{"formula": "Ti12CO3N2", "sg": "Cmm2", "xc": "MACE-MPA-0 (machine-learned potential)", "remark": "doubtful: the cell and its end members may not have kept one structure", "formation energy referenced to the P42/mnm phases of Ti6C2N and Ti6O2N [meV atom⁻¹]": -4.428}